Computed values

Calculations on tolovkite (IrSbS) [P213] with DFT (r2SCAN) yield a static permittivity of 18.8.
Calculations on La3CuSiSe7 [P6_3] (T/K = 300) with r2SCAN+rVV10 yield a lattice thermal conductivity of 1.9 W/(m K), an isotopically pure lattice thermal conductivity of 1.9 W/(m K), a lattice thermal conductivity in 100 nm grains of 1.3 W/(m K), a lattice thermal diffusivity of 1.2 mm²/s, an isochoric heat capacity of 1.55 MJ/(m³ K) and a heat capacity weighted anharmonic linewidth percent of frequency of 1.4.